Relaxed structures from a DFT study of these cases:
- (tert-butyl)phosphine adsorbed on Si0.5Ge0.5(100)-(2×1), with one H on each dimer atom
- the reaction PH2(tBu) → PH(tBu)* + H* (PH2(tBu) = (tert-butyl)phosphine) on Si0.5Ge0.5(100)-(2×1), with one H on each dimer atom
- the reaction Si-H* + PH2(tBu) → Si-PH(tBu)* + H2 (PH2(tBu) = (tert-butyl)phosphine) on Si0.5Ge0.5(100)-(2×1), with one H on each dimer atom
- the reaction PH2(tBu) → PH2* + tBu* (opening one of the surface's Si-Ge bonds; PH2(tBu) = (tert-butyl)phosphine) on Si0.5Ge0.5(100)-(2×1), with one H on each dimer atom
- the reaction Ge-H* + PH2(tBu) → Ge-PH2* + isobutane (PH2(tBu) = (tert-butyl)phosphine) on Si0.5Ge0.5(100)-(2×1), with one H on each dimer atom

They can include metastable forms and reference structures, such as a clean host or a free molecule. Learned potentials proposed many of the starting structures, and made any amorphous part.

A slab (C4Ge28H35PSi28), relaxed in r2SCAN+rVV10 with the first 32 atoms held:
96
Lattice="11.0667 0 0 0 11.0667 0 0 0 30" pbc="T T F"
H 3.598 0.842 6.015
H 9.121 0.841 6.006
H 4.704 1.916 6.021
H 10.257 1.954 6.036
H 0.807 3.582 6.037
H 6.372 3.599 6.017
H 1.93 4.685 6.029
H 7.483 4.721 6.046
H 9.133 6.326 6.044
H 3.584 6.371 6
H 4.724 7.488 6.036
H 10.237 7.505 6.044
H 0.831 9.102 6.049
H 6.342 9.119 6.042
H 1.928 10.234 6.017
H 7.467 10.225 6.018
Ge 2.767 0 6.959
Ge 8.3 0 6.959
Si 0 2.767 6.959
Ge 5.533 2.767 6.959
Ge 2.767 5.533 6.959
Si 8.3 5.533 6.959
Si 0 8.3 6.959
Si 5.533 8.3 6.959
Si 1.383 1.383 8.343
Ge 6.917 1.383 8.343
Si 4.15 4.15 8.343
Ge 9.683 4.15 8.343
Si 1.383 6.917 8.343
Si 6.917 6.917 8.343
Ge 4.15 9.683 8.343
Ge 9.683 9.683 8.343
Si 2.725 2.808 9.675
Si 0.052 5.512 9.703
Ge 5.531 5.534 9.72
Ge 2.753 8.277 9.742
Si 8.26 8.303 9.689
Si 5.549 11.048 9.714
Ge 11.065 0.043 9.76
Ge 8.331 2.74 9.786
Ge 4.119 1.387 10.985
Ge 9.671 6.902 10.986
Si 1.371 4.131 11.138
Si 6.928 4.161 11.057
Si 1.394 9.698 11.058
Si 9.716 1.399 11.227
Ge 4.156 6.915 11.223
Ge 6.906 9.667 11.167
Si 8.28 5.543 12.344
Ge 5.528 2.781 12.371
Ge 11.061 8.317 12.373
Si 2.769 11.057 12.351
Si 0.039 2.765 12.576
Ge 2.727 5.491 12.632
Si 5.533 8.305 12.632
Ge 8.342 11.06 12.632
Si 1.46 1.288 13.818
Ge 9.63 4.239 13.837
Si 6.989 6.84 13.825
Si 4.081 9.774 13.83
Ge 6.83 1.437 13.927
Si 9.781 9.611 13.908
Ge 4.221 4.078 13.968
Ge 1.29 6.983 13.957
Si 5 0.448 15.103
Ge 3.264 2.164 15.147
Ge 7.781 3.324 15.149
Si 6.077 5.079 15.097
Si 10.5 6.052 15.128
Ge 8.786 7.789 15.108
Ge 2.269 8.888 15.129
Si 0.509 10.596 15.068
H 5.35 0.031 16.494
H 5.77 5.513 16.489
H 10.775 5.641 16.534
H 8.355 8.151 16.538
H 0.164 11.012 16.461
H 2.833 2.464 16.59
H 8.191 2.99 16.594
H 2.686 8.585 16.577
P 2.496 5.473 17.503
H 1.558 4.455 17.826
H 1.632 6.521 17.919
H 5.011 4.099 18.132
H 5.055 6.678 18.247
H 3.744 3.209 18.987
C 4.366 4.107 19.014
C 3.512 5.375 19.081
C 4.407 6.616 19.124
H 3.813 7.531 19.173
H 5.006 4.046 19.899
H 5.045 6.582 20.012
H 1.972 4.461 20.32
C 2.625 5.335 20.325
H 1.999 6.226 20.395
H 3.248 5.287 21.225

A slab (C4Ge28H35PSi28), relaxed in r2SCAN+rVV10 with the first 32 atoms held:
96
Lattice="11.0667 0 0 0 11.0667 0 0 0 30" pbc="T T F"
H 3.598 0.842 6.015
H 9.121 0.841 6.006
H 4.704 1.916 6.021
H 10.257 1.954 6.036
H 0.807 3.582 6.037
H 6.372 3.599 6.017
H 1.93 4.685 6.029
H 7.483 4.721 6.046
H 9.133 6.326 6.044
H 3.584 6.371 6
H 4.724 7.488 6.036
H 10.237 7.505 6.044
H 0.831 9.102 6.049
H 6.342 9.119 6.042
H 1.928 10.234 6.017
H 7.467 10.225 6.018
Ge 2.767 0 6.959
Ge 8.3 0 6.959
Si 0 2.767 6.959
Ge 5.533 2.767 6.959
Ge 2.767 5.533 6.959
Si 8.3 5.533 6.959
Si 0 8.3 6.959
Si 5.533 8.3 6.959
Si 1.383 1.383 8.343
Ge 6.917 1.383 8.343
Si 4.15 4.15 8.343
Ge 9.683 4.15 8.343
Si 1.383 6.917 8.343
Si 6.917 6.917 8.343
Ge 4.15 9.683 8.343
Ge 9.683 9.683 8.343
Si 2.724 2.808 9.675
Si 0.05 5.513 9.703
Ge 5.532 5.534 9.721
Ge 2.754 8.277 9.741
Si 8.259 8.303 9.69
Si 5.55 11.047 9.715
Ge 11.064 0.045 9.76
Ge 8.332 2.741 9.786
Ge 4.119 1.386 10.984
Ge 9.666 6.9 10.989
Si 1.368 4.13 11.136
Si 6.933 4.163 11.059
Si 1.395 9.698 11.054
Si 9.715 1.399 11.228
Ge 4.161 6.918 11.222
Ge 6.906 9.666 11.17
Si 2.767 11.056 12.349
Ge 5.536 2.776 12.366
Si 8.278 5.543 12.356
Ge 11.056 8.322 12.367
Si 0.036 2.766 12.578
Ge 2.729 5.493 12.621
Si 5.536 8.304 12.639
Ge 8.341 11.059 12.634
Si 1.457 1.286 13.812
Ge 9.631 4.237 13.85
Si 6.987 6.837 13.843
Si 4.08 9.777 13.83
Ge 6.83 1.438 13.932
Ge 1.288 6.987 13.94
Si 9.781 9.61 13.911
Ge 4.225 4.074 13.951
Si 4.995 0.455 15.104
Ge 3.256 2.169 15.135
Si 6.068 5.074 15.115
Si 10.515 6.051 15.133
Ge 8.795 7.786 15.116
Ge 2.265 8.889 15.122
Si 0.507 10.599 15.069
Ge 7.78 3.322 15.161
H 5.342 0.04 16.495
H 5.734 5.487 16.51
H 10.831 5.649 16.534
H 8.37 8.154 16.547
H 0.166 11.013 16.463
H 2.8 2.493 16.563
H 8.19 2.982 16.604
H 2.675 8.578 16.569
H 2.816 5.235 16.898
H 1.823 6.43 17.743
C 2.707 5.795 17.832
H 3.578 6.448 17.935
H 4.03 3.421 18.23
P 1.148 3.715 18.75
H 0.12 4.651 19.049
C 2.607 4.865 19.043
C 3.869 4.004 19.139
H 4.743 4.647 19.283
H 3.819 3.312 19.983
H 1.113 3.143 20.052
C 2.447 5.69 20.317
H 1.556 6.319 20.273
H 3.315 6.344 20.452
H 2.367 5.05 21.197

A slab (C4Ge28H35PSi28), relaxed in r2SCAN+rVV10 with the first 32 atoms held:
96
Lattice="11.0667 0 0 0 11.0667 0 0 0 30" pbc="T T F"
H 3.598 0.842 6.015
H 9.121 0.841 6.006
H 4.704 1.916 6.021
H 10.257 1.954 6.036
H 0.807 3.582 6.037
H 6.372 3.599 6.017
H 1.93 4.685 6.029
H 7.483 4.721 6.046
H 9.133 6.326 6.044
H 3.584 6.371 6
H 4.724 7.488 6.036
H 10.237 7.505 6.044
H 0.831 9.102 6.049
H 6.342 9.119 6.042
H 1.928 10.234 6.017
H 7.467 10.225 6.018
Ge 2.767 0 6.959
Ge 8.3 0 6.959
Si 0 2.767 6.959
Ge 5.533 2.767 6.959
Ge 2.767 5.533 6.959
Si 8.3 5.533 6.959
Si 0 8.3 6.959
Si 5.533 8.3 6.959
Si 1.383 1.383 8.343
Ge 6.917 1.383 8.343
Si 4.15 4.15 8.343
Ge 9.683 4.15 8.343
Si 1.383 6.917 8.343
Si 6.917 6.917 8.343
Ge 4.15 9.683 8.343
Ge 9.683 9.683 8.343
Si 2.724 2.809 9.674
Si 0.052 5.513 9.703
Ge 5.532 5.533 9.721
Ge 2.754 8.275 9.741
Si 8.26 8.303 9.688
Si 5.55 11.048 9.714
Ge 11.064 0.044 9.76
Ge 8.331 2.741 9.787
Ge 4.12 1.39 10.984
Ge 9.668 6.901 10.986
Si 1.371 4.131 11.138
Si 6.93 4.162 11.061
Si 1.394 9.697 11.054
Si 9.716 1.4 11.227
Ge 4.158 6.913 11.223
Ge 6.907 9.666 11.167
Si 2.769 11.056 12.343
Ge 5.529 2.783 12.374
Si 8.28 5.544 12.352
Ge 11.059 8.317 12.369
Si 0.038 2.767 12.576
Ge 2.729 5.49 12.632
Si 5.537 8.301 12.632
Ge 8.342 11.06 12.631
Si 1.459 1.285 13.808
Ge 9.634 4.241 13.847
Si 6.988 6.838 13.835
Si 4.083 9.775 13.818
Ge 6.832 1.438 13.928
Ge 1.288 6.982 13.949
Si 9.78 9.61 13.905
Ge 4.223 4.079 13.975
Si 5.001 0.445 15.097
Ge 3.26 2.155 15.138
Si 6.077 5.08 15.117
Si 10.509 6.057 15.137
Ge 8.79 7.79 15.112
Ge 2.268 8.888 15.108
Si 0.509 10.596 15.061
Ge 7.783 3.323 15.155
H 5.344 0.025 16.489
H 5.772 5.509 16.514
H 10.8 5.656 16.542
H 8.361 8.158 16.542
H 0.171 11.01 16.456
H 2.821 2.432 16.582
H 8.196 2.981 16.597
H 2.688 8.584 16.553
P 2.693 5.277 17.493
H 1.678 4.33 17.795
H 3.745 4.41 17.895
H 1.291 7.761 18.174
H 3.864 7.837 18.291
H 0.416 6.466 19.001
C 1.306 7.098 19.042
C 2.584 6.259 19.093
H 4.738 6.586 19.186
C 3.814 7.169 19.153
H 1.236 7.718 19.941
H 3.773 7.786 20.056
H 1.691 4.681 20.297
C 2.556 5.347 20.317
H 3.456 4.732 20.377
H 2.497 5.949 21.23

A slab (C4Ge28H35PSi28), relaxed in r2SCAN+rVV10 with the first 32 atoms held:
96
Lattice="11.0667 0 0 0 11.0667 0 0 0 30" pbc="T T F"
H 3.598 0.842 6.015
H 9.121 0.841 6.006
H 4.704 1.916 6.021
H 10.257 1.954 6.036
H 0.807 3.582 6.037
H 6.372 3.599 6.017
H 1.93 4.685 6.029
H 7.483 4.721 6.046
H 9.133 6.326 6.044
H 3.584 6.371 6
H 4.724 7.488 6.036
H 10.237 7.505 6.044
H 0.831 9.102 6.049
H 6.342 9.119 6.042
H 1.928 10.234 6.017
H 7.467 10.225 6.018
Ge 2.767 0 6.959
Ge 8.3 0 6.959
Si 0 2.767 6.959
Ge 5.533 2.767 6.959
Ge 2.767 5.533 6.959
Si 8.3 5.533 6.959
Si 0 8.3 6.959
Si 5.533 8.3 6.959
Si 1.383 1.383 8.343
Ge 6.917 1.383 8.343
Si 4.15 4.15 8.343
Ge 9.683 4.15 8.343
Si 1.383 6.917 8.343
Si 6.917 6.917 8.343
Ge 4.15 9.683 8.343
Ge 9.683 9.683 8.343
Si 2.725 2.807 9.675
Si 0.05 5.514 9.702
Ge 5.533 5.533 9.722
Ge 2.752 8.278 9.742
Si 8.258 8.304 9.689
Si 5.552 11.046 9.713
Ge 11.062 0.046 9.761
Ge 8.332 2.739 9.786
Ge 4.123 1.385 10.983
Ge 9.666 6.902 10.987
Si 1.367 4.13 11.133
Si 6.934 4.161 11.06
Si 1.392 9.701 11.056
Si 9.712 1.397 11.231
Ge 4.162 6.92 11.22
Ge 6.907 9.668 11.172
Si 2.772 11.056 12.347
Ge 5.539 2.772 12.369
Si 8.28 5.542 12.353
Ge 11.05 8.327 12.369
Si 0.035 2.766 12.574
Ge 2.728 5.495 12.614
Si 5.537 8.307 12.639
Ge 8.34 11.058 12.644
Si 1.459 1.288 13.804
Ge 9.635 4.24 13.848
Si 6.991 6.838 13.837
Si 4.078 9.775 13.833
Ge 6.829 1.436 13.947
Ge 4.225 4.078 13.944
Ge 1.286 6.988 13.931
Si 9.78 9.609 13.926
Si 4.981 0.458 15.109
Ge 3.249 2.181 15.136
Si 6.064 5.081 15.108
Si 10.526 6.049 15.138
Ge 8.797 7.774 15.122
Ge 2.266 8.879 15.127
Si 0.52 10.598 15.062
Ge 7.778 3.332 15.159
H 0.2 11.038 16.447
H 5.302 0.04 16.504
H 5.722 5.495 16.502
H 10.861 5.647 16.535
H 8.349 8.113 16.549
H 2.816 2.519 16.572
H 8.195 3.012 16.605
H 2.668 8.544 16.572
H 8.7 11.035 16.843
H 7.442 10.13 17.699
H 7.473 0.827 17.782
C 8.102 10.998 17.759
H 10.528 1.177 18.163
P 10.082 9.432 18.874
C 9.891 1.115 19.049
C 8.982 10.951 19.009
H 9.28 2.022 19.084
H 9.094 8.466 19.209
H 10.534 1.11 19.932
H 10.6 9.477 20.198
H 7.476 0.755 20.293
H 7.439 10.053 20.256
C 8.1 10.922 20.256
H 8.702 10.891 21.166

A slab (C4Ge28H35PSi28), relaxed in r2SCAN+rVV10 with the first 32 atoms held:
96
Lattice="11.0667 0 0 0 11.0667 0 0 0 30" pbc="T T F"
H 3.598 0.842 6.015
H 9.121 0.841 6.006
H 4.704 1.916 6.021
H 10.257 1.954 6.036
H 0.807 3.582 6.037
H 6.372 3.599 6.017
H 1.93 4.685 6.029
H 7.483 4.721 6.046
H 9.133 6.326 6.044
H 3.584 6.371 6
H 4.724 7.488 6.036
H 10.237 7.505 6.044
H 0.831 9.102 6.049
H 6.342 9.119 6.042
H 1.928 10.234 6.017
H 7.467 10.225 6.018
Ge 2.767 0 6.959
Ge 8.3 0 6.959
Si 0 2.767 6.959
Ge 5.533 2.767 6.959
Ge 2.767 5.533 6.959
Si 8.3 5.533 6.959
Si 0 8.3 6.959
Si 5.533 8.3 6.959
Si 1.383 1.383 8.343
Ge 6.917 1.383 8.343
Si 4.15 4.15 8.343
Ge 9.683 4.15 8.343
Si 1.383 6.917 8.343
Si 6.917 6.917 8.343
Ge 4.15 9.683 8.343
Ge 9.683 9.683 8.343
Si 2.726 2.806 9.674
Si 0.05 5.515 9.703
Ge 5.534 5.532 9.72
Ge 2.752 8.279 9.742
Si 8.258 8.305 9.688
Si 5.551 11.047 9.715
Ge 11.063 0.044 9.76
Ge 8.333 2.737 9.786
Ge 4.121 1.385 10.985
Ge 9.667 6.906 10.986
Si 1.368 4.127 11.131
Si 6.932 4.158 11.057
Si 1.392 9.701 11.057
Si 9.711 1.392 11.232
Ge 4.164 6.921 11.218
Ge 6.91 9.671 11.172
Si 8.28 5.543 12.344
Ge 5.543 2.766 12.371
Ge 11.046 8.334 12.373
Si 2.769 11.057 12.35
Si 0.036 2.759 12.571
Ge 2.731 5.493 12.608
Si 5.54 8.309 12.637
Ge 8.341 11.057 12.654
Si 1.457 1.286 13.813
Ge 9.634 4.236 13.831
Si 6.991 6.836 13.831
Si 4.083 9.778 13.832
Ge 4.226 4.078 13.939
Ge 1.291 6.986 13.92
Si 9.778 9.611 13.942
Ge 6.83 1.433 13.956
Si 4.978 0.463 15.113
Ge 3.249 2.186 15.136
Ge 7.78 3.337 15.144
Si 6.064 5.081 15.102
Si 10.533 6.036 15.119
Ge 8.803 7.757 15.114
Ge 2.272 8.874 15.118
Si 0.523 10.594 15.078
H 5.281 0.045 16.512
H 5.726 5.495 16.497
H 10.866 5.633 16.517
H 0.221 11.021 16.475
H 2.819 2.526 16.573
H 8.213 3.033 16.585
H 8.368 8.06 16.554
H 2.676 8.533 16.563
P 8.223 10.833 17.534
H 7.218 9.865 17.801
H 9.279 9.984 17.962
H 6.759 2.226 18.191
H 9.32 2.345 18.39
H 5.879 0.903 18.968
C 6.755 1.551 19.05
C 8.047 0.735 19.136
C 9.256 1.667 19.243
H 10.19 1.101 19.299
H 6.64 2.157 19.954
H 9.176 2.273 20.15
H 7.143 10.199 20.299
H 8.904 10.279 20.434
C 7.995 10.879 20.352
H 7.898 0.406 21.267

A slab (C4Ge28H35PSi28), relaxed in r2SCAN+rVV10 with the first 32 atoms held:
96
Lattice="11.0667 0 0 0 11.0667 0 0 0 30" pbc="T T F"
H 3.598 0.842 6.015
H 9.121 0.841 6.006
H 4.704 1.916 6.021
H 10.257 1.954 6.036
H 0.807 3.582 6.037
H 6.372 3.599 6.017
H 1.93 4.685 6.029
H 7.483 4.721 6.046
H 9.133 6.326 6.044
H 3.584 6.371 6
H 4.724 7.488 6.036
H 10.237 7.505 6.044
H 0.831 9.102 6.049
H 6.342 9.119 6.042
H 1.928 10.234 6.017
H 7.467 10.225 6.018
Ge 2.767 0 6.959
Ge 8.3 0 6.959
Si 0 2.767 6.959
Ge 5.533 2.767 6.959
Ge 2.767 5.533 6.959
Si 8.3 5.533 6.959
Si 0 8.3 6.959
Si 5.533 8.3 6.959
Si 1.383 1.383 8.343
Ge 6.917 1.383 8.343
Si 4.15 4.15 8.343
Ge 9.683 4.15 8.343
Si 1.383 6.917 8.343
Si 6.917 6.917 8.343
Ge 4.15 9.683 8.343
Ge 9.683 9.683 8.343
Si 2.725 2.808 9.675
Si 0.052 5.513 9.703
Ge 5.531 5.533 9.721
Ge 2.753 8.277 9.742
Si 8.26 8.303 9.689
Si 5.549 11.048 9.714
Ge 11.065 0.043 9.761
Ge 8.331 2.74 9.786
Ge 4.12 1.387 10.985
Ge 9.671 6.902 10.986
Si 1.371 4.131 11.138
Si 6.929 4.161 11.058
Si 1.395 9.697 11.058
Si 9.717 1.399 11.226
Ge 4.157 6.916 11.223
Ge 6.906 9.667 11.167
Si 8.279 5.544 12.345
Si 2.769 11.057 12.35
Ge 5.529 2.78 12.372
Ge 11.062 8.317 12.373
Si 0.039 2.766 12.576
Ge 2.728 5.492 12.63
Si 5.534 8.305 12.633
Ge 8.342 11.06 12.631
Si 1.461 1.288 13.816
Ge 9.63 4.238 13.838
Si 6.988 6.839 13.827
Si 4.08 9.774 13.829
Ge 6.83 1.436 13.928
Si 9.782 9.611 13.907
Ge 4.223 4.078 13.967
Ge 1.291 6.982 13.958
Si 5 0.446 15.105
Ge 3.264 2.163 15.144
Ge 7.781 3.323 15.149
Si 6.077 5.078 15.101
Si 10.499 6.053 15.13
Ge 8.787 7.79 15.107
Ge 2.268 8.889 15.13
Si 0.508 10.598 15.067
H 5.345 0.024 16.496
H 5.77 5.51 16.494
H 10.768 5.645 16.538
H 8.36 8.153 16.539
H 0.163 11.018 16.459
H 2.83 2.462 16.586
H 8.196 2.988 16.593
H 2.685 8.586 16.578
P 2.521 5.472 17.477
H 1.578 4.436 17.716
H 1.631 6.494 17.902
H 5.008 4.064 18.149
H 5.059 6.629 18.363
H 3.703 3.146 18.911
C 4.327 4.038 19.002
C 3.476 5.308 19.088
C 4.378 6.538 19.212
H 3.792 7.458 19.277
H 4.927 3.937 19.911
H 4.982 6.46 20.122
H 1.884 4.357 20.228
C 2.543 5.225 20.294
H 1.921 6.118 20.377
H 3.129 5.134 21.215

A slab (C4Ge28H35PSi28), relaxed in r2SCAN+rVV10 with the first 32 atoms held:
96
Lattice="11.0667 0 0 0 11.0667 0 0 0 30" pbc="T T F"
H 3.598 0.842 6.015
H 9.121 0.841 6.006
H 4.704 1.916 6.021
H 10.257 1.954 6.036
H 0.807 3.582 6.037
H 6.372 3.599 6.017
H 1.93 4.685 6.029
H 7.483 4.721 6.046
H 9.133 6.326 6.044
H 3.584 6.371 6
H 4.724 7.488 6.036
H 10.237 7.505 6.044
H 0.831 9.102 6.049
H 6.342 9.119 6.042
H 1.928 10.234 6.017
H 7.467 10.225 6.018
Ge 2.767 0 6.959
Ge 8.3 0 6.959
Si 0 2.767 6.959
Ge 5.533 2.767 6.959
Ge 2.767 5.533 6.959
Si 8.3 5.533 6.959
Si 0 8.3 6.959
Si 5.533 8.3 6.959
Si 1.383 1.383 8.343
Ge 6.917 1.383 8.343
Si 4.15 4.15 8.343
Ge 9.683 4.15 8.343
Si 1.383 6.917 8.343
Si 6.917 6.917 8.343
Ge 4.15 9.683 8.343
Ge 9.683 9.683 8.343
Si 2.718 2.812 9.673
Si 0.052 5.511 9.709
Ge 5.559 5.525 9.717
Ge 2.726 8.289 9.738
Si 8.258 8.303 9.695
Si 5.553 11.043 9.715
Ge 0.008 0.019 9.756
Ge 8.325 2.765 9.784
Ge 4.112 1.383 10.969
Ge 9.666 6.898 11.001
Si 1.366 4.13 11.146
Si 6.972 4.201 11.111
Si 1.355 9.664 11.112
Si 9.723 1.402 11.163
Ge 4.159 6.919 11.15
Ge 6.911 9.666 11.179
Ge 5.536 2.785 12.336
Si 2.757 11.053 12.342
Si 0.013 2.731 12.545
Si 8.336 5.587 12.457
Ge 10.998 8.272 12.471
Ge 8.376 0.032 12.588
Ge 2.757 5.529 12.574
Si 5.496 8.278 12.589
Si 1.455 1.286 13.804
Si 4.079 9.771 13.799
Ge 6.831 1.442 13.88
Ge 4.222 4.08 13.91
Ge 9.669 4.188 13.897
Si 6.923 6.861 13.863
Ge 1.326 6.957 13.977
Si 9.754 9.67 13.952
H 6.908 9.73 14.872
Si 5.009 0.449 15.059
Ge 3.279 2.166 15.103
Ge 7.748 3.308 15.15
H 1.414 4.144 15.052
Si 6.042 5.065 15.114
Ge 7.953 8.617 15.149
Ge 2.285 8.896 15.124
Si 0.522 10.609 15.091
Si 0.341 5.17 15.217
H 5.354 0.053 16.457
H 5.687 5.452 16.513
H 0.204 11.035 16.487
H 2.881 2.502 16.551
H 8.066 2.92 16.604
H 2.739 8.619 16.567
H 9.058 5.734 17.03
C 0.115 5.272 17.105
H 10.111 7.159 17.097
H 10.101 3.366 17.208
H 0.785 3.214 17.406
H 2.279 5.291 17.429
H 1.542 6.898 17.42
H 6.495 9.114 17.443
C 9.981 6.134 17.46
P 7.847 8.68 17.492
C 10.988 3.844 17.629
C 1.39 5.86 17.717
H 7.476 7.323 17.662
H 9.846 6.188 18.546
H 10.864 3.87 18.718
H 1.318 5.832 18.81

A slab (C4Ge28H33PSi28), relaxed in r2SCAN+rVV10 with the first 32 atoms held:
94
Lattice="11.0667 0 0 0 11.0667 0 0 0 30" pbc="T T F"
H 3.598 0.842 6.015
H 9.121 0.841 6.005
H 4.704 1.916 6.021
H 10.257 1.954 6.036
H 0.807 3.582 6.037
H 6.372 3.599 6.017
H 1.93 4.685 6.029
H 7.483 4.721 6.046
H 9.133 6.326 6.044
H 3.584 6.371 6
H 4.724 7.489 6.036
H 10.237 7.505 6.044
H 0.831 9.102 6.049
H 6.342 9.119 6.042
H 1.928 10.234 6.017
H 7.467 10.225 6.018
Ge 2.767 0 6.959
Ge 8.3 0 6.959
Si 0 2.767 6.959
Ge 5.533 2.767 6.959
Ge 2.767 5.533 6.959
Si 8.3 5.533 6.959
Si 0 8.3 6.959
Si 5.533 8.3 6.959
Si 1.383 1.383 8.343
Ge 6.917 1.383 8.343
Si 4.15 4.15 8.343
Ge 9.683 4.15 8.343
Si 1.383 6.917 8.343
Si 6.917 6.917 8.343
Ge 4.15 9.683 8.343
Ge 9.683 9.683 8.343
Si 2.725 2.807 9.676
Si 0.05 5.511 9.701
Ge 5.534 5.533 9.722
Ge 2.755 8.278 9.739
Si 8.257 8.303 9.689
Si 5.551 11.046 9.714
Ge 11.063 0.047 9.76
Ge 8.333 2.741 9.786
Ge 4.121 1.384 10.985
Ge 9.663 6.895 10.983
Si 1.366 4.128 11.136
Si 6.934 4.162 11.062
Si 1.396 9.7 11.051
Si 9.713 1.399 11.231
Ge 4.163 6.921 11.221
Ge 6.908 9.669 11.172
Si 2.768 11.056 12.35
Ge 5.541 2.77 12.367
Si 8.281 5.541 12.36
Ge 11.051 8.322 12.351
Si 0.034 2.766 12.582
Ge 2.728 5.495 12.614
Si 5.537 8.308 12.641
Ge 8.344 11.059 12.643
Si 1.453 1.279 13.812
Si 6.989 6.84 13.842
Si 4.08 9.781 13.836
Ge 6.833 1.438 13.945
Ge 4.226 4.076 13.94
Ge 9.63 4.237 13.861
Ge 1.28 6.992 13.921
Si 9.799 9.608 13.903
Si 4.991 0.459 15.114
Ge 3.252 2.178 15.136
Si 6.062 5.079 15.11
Si 10.521 6.057 15.136
Ge 8.798 7.792 15.113
Ge 2.263 8.88 15.122
Si 0.488 10.618 15.106
Ge 7.773 3.327 15.173
H 5.33 0.043 16.508
H 5.711 5.495 16.501
H 10.867 5.666 16.535
H 8.36 8.162 16.539
H 2.701 8.479 16.54
H 2.83 2.532 16.572
H 8.173 2.998 16.619
P 10.65 0.486 16.971
H 0.429 1.63 16.986
H 0.397 8.705 17.604
H 2.344 10.45 17.713
H 9.921 9.091 18.379
C 11.003 9.221 18.45
C 0.319 10.7 18.49
C 1.833 10.871 18.58
H 2.107 0.858 18.654
H 0.277 8.727 19.364
H 2.213 10.359 19.471
H 9.642 0.178 19.684
C 10.725 0.303 19.7
H 10.946 1.372 19.733
H 0.042 10.92 20.621

A slab (Ge28H25PSi28), relaxed in r2SCAN+rVV10 with the first 32 atoms held:
82
Lattice="11.0667 0 0 0 11.0667 0 0 0 30" pbc="T T F"
H 3.598 0.842 6.015
H 9.121 0.841 6.005
H 4.704 1.916 6.021
H 10.257 1.954 6.036
H 0.807 3.582 6.037
H 6.372 3.599 6.017
H 1.93 4.685 6.029
H 7.483 4.721 6.046
H 9.133 6.326 6.044
H 3.584 6.371 6
H 4.724 7.489 6.036
H 10.237 7.505 6.044
H 0.831 9.102 6.049
H 6.342 9.119 6.042
H 1.928 10.234 6.017
H 7.467 10.225 6.018
Ge 2.767 0 6.959
Ge 8.3 0 6.959
Si 0 2.767 6.959
Ge 5.533 2.767 6.959
Ge 2.767 5.533 6.959
Si 8.3 5.533 6.959
Si 0 8.3 6.959
Si 5.533 8.3 6.959
Si 1.383 1.383 8.343
Ge 6.917 1.383 8.343
Si 4.15 4.15 8.343
Ge 9.683 4.15 8.343
Si 1.383 6.917 8.343
Si 6.917 6.917 8.343
Ge 4.15 9.683 8.343
Ge 9.683 9.683 8.343
Si 2.724 2.807 9.675
Si 0.05 5.513 9.703
Ge 5.533 5.533 9.721
Ge 2.754 8.279 9.741
Si 8.258 8.303 9.689
Si 5.55 11.046 9.714
Ge 11.065 0.046 9.76
Ge 8.332 2.741 9.786
Ge 4.118 1.383 10.984
Ge 9.664 6.9 10.987
Si 1.366 4.128 11.135
Si 6.934 4.163 11.06
Si 1.396 9.701 11.055
Si 9.714 1.399 11.228
Ge 4.163 6.921 11.22
Ge 6.906 9.666 11.171
Ge 5.537 2.772 12.363
Si 8.28 5.543 12.359
Ge 11.053 8.324 12.362
Si 2.771 11.055 12.355
Si 0.034 2.766 12.579
Ge 2.727 5.496 12.612
Si 5.537 8.304 12.642
Ge 8.342 11.059 12.636
Si 1.458 1.288 13.813
Si 6.99 6.837 13.846
Si 4.082 9.774 13.839
Ge 6.83 1.437 13.934
Ge 4.224 4.078 13.936
Ge 9.632 4.239 13.856
Ge 1.284 6.987 13.929
Si 9.781 9.608 13.911
Si 4.995 0.457 15.109
Ge 3.253 2.183 15.144
Si 6.062 5.074 15.111
Si 10.525 6.051 15.14
Ge 8.8 7.782 15.121
Ge 2.264 8.878 15.124
Si 0.51 10.594 15.068
Ge 7.776 3.324 15.161
H 5.333 0.055 16.506
H 5.715 5.485 16.504
H 10.862 5.656 16.537
H 8.373 8.156 16.549
H 0.165 11.009 16.461
H 8.181 2.983 16.605
H 2.661 8.541 16.571
P 2.475 2.828 17.249
H 2.396 1.501 17.751
H 3.775 3.035 17.785
